formula & method & newly formed Sn–H bond distance in product 1 [Å] & MBO of the newly formed Sn–H bond in product 1 & Hirshfeld atomic charge of tin in product 1 [e] & length of the newly formed B–C bond in the second product [Å] & second-product Mayer bond order for the newly created B–C bond & net charge on B in the second product from Hirshfeld population analysis [e] \\
\hline
exchange reaction Sn(CH3)4(g) + BH3(g) → SnH(CH3)3(g) + BH2CH3(g) & ωB97X-D3(BJ) & 1.72 & 0.93 & 0.47 & 1.56 & 1.16 & 0.18 \\